DFT results

Crystal; Symmetry; Case; Theory; d_min(He-Ru) [Å]; d_min(He-Al) [Å]; Distance between the He atom and the closest Ru site of the perfect lattice [Å]; He jump distance [Å]
cubic RuAl; Pm-3m; diffusion of interstitial helium, at the top of the highest barrier on the 3D diffusion pathway, 1 Ru and 2 Al neighboring He; r2SCAN; 1.66; 1.97; 1.36; 2.11